DFT results

With rev-vdW-DF2, we obtain for Pd10ZnHg (C2/m) (remark: doubtful: it includes the strain energy of another functional's geometry) a ΔH_mix relative to Pd5Zn (C2/m) and Pd5Hg (C2/m) of -0.182 meV/atom.